Simulation summary

## BeZn3S4 in R3m, no. 160, +2.4% axial strain in the [1-100] direction
PBEsol results
E_strained − E_unstrained: 3.221 meV per atom
uniaxial stress (tension positive): 2.409 GPa

## CaAu5 in P6/mmm, no. 191
MS-B86bl results
V/N: 20.3 A^3/atom

## Hg4SiGe3Te4 in P3m1, no. 156
r²SCAN+rVV10 results
crystal density: 8.039 g/cm^3
mean NN distance: 2.802 angstrom
unit cell dimension a: 8.273 angstrom
mean interatomic distance between germanium and its 6 nearest neighbouring atoms: 2.889 angstrom
mean interatomic distance between silicon and its 6 nearest neighbouring atoms: 2.797 angstrom

## Hf2N2Te in Immm, no. 71
TASK results
calculated E_gap: 1.51 eV

## PdAl2 in Fm-3m, no. 225
LDA results
remark: without LO-TO splitting
highest-frequency Γ mode without LO–TO splitting: 288 cm⁻¹

## AgAlSiSe4 in I-4
PBEsol results
lowest zone-centre optic mode frequency (negative when imaginary): 51.54 cm⁻¹

## PtIrSi in F-43m
RPA@r²SCAN results
ΔE_f: -0.62 eV atom⁻¹

## SrLaAuGa in F-43m, no. 216
HSE06 results
elastic stiffness coefficient c44: 28.03 GPa
Hill-averaged Poisson ratio: 0.306
aggregate compressional wave velocity V_P: 3.244 km/s
shear sound speed (polycrystalline): 1.715 km/s
Θ_D (elastic): 188.2 K